When Ti8O13 [R-3, rhombohedral] is calculated with vdW-DF2, the cell volume per atom is 12.3 Å³ per atom.